Computed values

formula	space group	case	functional	result	experimental value
HgZnSe2	P3m1	-1% uniaxial strain along [0001]	Stillinger-Weber (force field)	lowest zone-center optical phonon frequency (negative if imaginary) 56.13 cm^-1	-
β-magnesium silicide	-	using the Mg2Ge cell parameters	PET-OMat-S (machine-learned potential)	lowest zone-center optical phonon frequency (negative if imaginary) 250.2 cm^-1	-
boron subphosphide	R-3m, #166	P = 3 GPa	PBE	lowest zone-center optical phonon frequency (negative if imaginary) 329.2 cm^-1; relative permittivity ε_r (electronic contribution, averaged over directions) 7.532; static refractive index n(0) averaged over directions 2.744; Δn (n_e − n_o) -0.002	B6P (R-3m) at ambient pressure: refractive index = 2.8 (at 589 nm, in the basal plane, 300 K)
GaInN2	P3m1, #156	under uniaxial strain of -3% in the [1-100] direction	GFN1-xTB (tight binding)	lowest zone-center optical phonon frequency (negative if imaginary) 78.40 cm^-1	-
In2PSb	P3m1, #156	-	PBEsol	lowest zone-center optical phonon frequency (negative if imaginary) 23.91 cm^-1	-
PbAsO3	Fm-3m, #225	P = 4 GPa	MACE-MPA-0 (machine-learned potential)	lowest zone-center optical phonon frequency (negative if imaginary) -142.2 cm^-1	-
Zn2AsI	R3m, #160	-	WC	lowest zone-center optical phonon frequency (negative if imaginary) 42.48 cm^-1	-
Al3GaO6	R3, #146	-1.5% isotropic strain within the (0001) plane	LDA	lowest zone-center optical phonon frequency (negative if imaginary) 228.9 cm^-1	-
HgZnTe2	P-4m2	-	PBE	lowest zone-center optical phonon frequency (negative if imaginary) 29.65 cm^-1	-
cuprite-type silver(I) oxide	-	-	LDA	lowest zone-center optical phonon frequency (negative if imaginary) 32.03 cm^-1	-
Pt3Cd3In2	Pmm2	-	PET-OMAD-S (machine-learned potential)	lowest zone-center optical phonon frequency (negative if imaginary) 43.70 cm^-1	-
Al2GaAsSb2	Imm2, #44	-	PET-OMat-S (machine-learned potential)	lowest zone-center optical phonon frequency (negative if imaginary) 64.31 cm^-1	-
GeSi3	R3m, #160	+0.75% isotropic strain within the (0001) plane	LDA	lowest zone-center optical phonon frequency (negative if imaginary) 95.12 cm^-1	-
Li6SbBi	R-3m, #166	-	PET-OMAD-S+D3(BJ) (machine-learned potential)	lowest zone-center optical phonon frequency (negative if imaginary) 62.05 cm^-1	-
Ga2ZnPt	P-3m1, #164	-	PET-OMAD-S (machine-learned potential)	lowest zone-center optical phonon frequency (negative if imaginary) 83.95 cm^-1	-
Hg4S2SeTe	P3m1	-	Stillinger-Weber (force field)	lowest zone-center optical phonon frequency (negative if imaginary) 29.95 cm^-1	-